crystal	symmetry	case	functional	remark	result
4H-SiC	-	Pd-on-Si substitution, lowest formation energy configuration for each q	r²SCAN	not checked against measurements	charge-state transition level (0/−1) referenced to the VBM 1.28 eV; pressure coefficient of ε(0/-1) − EV 6 meV/GPa; pressure coefficient of the energy separation from the (0/-1) level up to the CBM -4 meV/GPa
monoclinic HfO2	P21/c	vacancy of Hf, net spin 1 μB at charge -1 and 0 μB at charge -2, in a metastable form at charge -1	r²SCAN	one charge is never the lowest (negative U); this method missed its lab check	charge-state transition level (−1/−2) referenced to the VBM 1.23 eV; charge-state transition level (−1/−2) under the CBM 3.35 eV
an extra La atom in hydrogenated amorphous silicon, with 10% H	-	mean over cells' lowest sites	r²SCAN	not checked against measurements; a learned potential made the glass	charge-state transition level (+3/+1) referenced to the VBM 0.07 eV
hexagonal La₂O₃	P3̄m1, #164	H at an interstitial site, spin-polarized, total moment 0 μB at charge state +1 and 1 μB at charge state 0	HISS	one charge is never the lowest (negative U); this method missed its lab check	charge-state transition level (+1/0) referenced to the VBM 5.46 eV; charge-state transition level (+1/0) under the CBM 0.43 eV